DFT results

DFT-r2SCAN run on Al4Sb3P (Imma) finished: ΔE_mix vs. P42/mnm AlP and P42/mnm AlSb = 44.33 meV/atom